Calculated properties

With MPB, on r²SCAN with the gap of HSE06, we obtain for ZnBeTe2 [I-42d] a minimum pitch between two waveguides at 633 nm of 595 nm.
Calculations on MgZnAl<sub>2</sub>Sb<sub>2</sub>Te<sub>2</sub> [P2<sub>1</sub>] with MPB, on r²SCAN with the gap of HSE06 yield a minimum pitch between two waveguides at 633 nm of 516 nm.
Calculations on MgZn<sub>4</sub>Be<sub>3</sub>Te<sub>8</sub> [P1] with MPB, on r²SCAN with the gap of HSE06 yield a minimum pitch between two waveguides at 633 nm of 614 nm.
Calculations on CaAgTeF [P4/nmm] with MPB, on r²SCAN with the gap of HSE06 yield a minimum pitch between two waveguides at 633 nm of 623 nm.
Calculations on Bi<sub>2</sub>MoO<sub>6</sub> [Pca2<sub>1</sub>] (gap: own, wavelength: 633, height: 127) with MPB, on r²SCAN yield a minimum pitch between two waveguides at 633 nm of 646 nm.
With MPB, on r²SCAN with the gap of HSE06, we obtain for BaAgHSe [P4/nmm] a minimum pitch between two waveguides at 633 nm of 674 nm.
Calculations on SrLaNb<sub>2</sub>O<sub>3</sub>N<sub>3</sub> [Pm] with MPB, on r²SCAN with the gap of HSE06 yield a minimum pitch between two waveguides at 633 nm of 571 nm.
With MPB, on r²SCAN with the gap of HSE06, we obtain for LaAgOTe [P4/nmm] a minimum pitch between two waveguides at 633 nm of 560 nm.
With MPB, on r²SCAN+rVV10 with the gap of HSE06, we obtain for NaNbO2 [P63/mmc] a minimum pitch between two waveguides at 633 nm of 468 nm.
Calculations on ZnIn<sub>2</sub>SnO<sub>6</sub> [R3] with MPB, on r²SCAN with the gap of HSE06 yield a minimum pitch between two waveguides at 633 nm of 1095 nm.